First-principles data

reaction of the SiGe model cluster Si(GeH3)2(OH)-GeH3 with OH⁻ and N(CH3)4⁺ in water that breaks the Si–Ge bond, 3 additional explicit water molecules, 1 M preassociated etchant, associative pathway | r²SCAN-D4/SMD//B3LYP-D4 (remark: this method missed its lab check; ωB97M-V's barriers for Ge and SiGe are far above those from measured etch rates) | Gibbs energy barrier at 25 °C (largest rise from the reactants or any minimum reached first) 56.5 kJ/mol | log10 of the Eyring rate per bond in s⁻¹ (25 °C, 1 mol/L of preassociated etchant) 2.9
bare α-Al2O3(1-102), Si atom (in C3H9Si; bonded to 3 C, and to O of the surface) of reacted SiMe3Cl (split into C3H9Si (on O) and Cl (on Al)), coverage 0.82 per nm² | r²SCAN ΔSCF on r²SCAN+rVV10 geometries (remark: not checked against measurements; other products may be lower) | core-level Si 2p3/2 binding-energy shift (relative to Si bonded to 3 C and Cl in gaseous SiMe3Cl) -0.47 eV | initial-state part of the Si 2p3/2 shift (relative to Si bonded to 3 C and Cl in gaseous SiMe3Cl) 0.38 eV | final-state (screening) part of the Si 2p3/2 shift (relative to Si bonded to 3 C and Cl in gaseous SiMe3Cl) -0.85 eV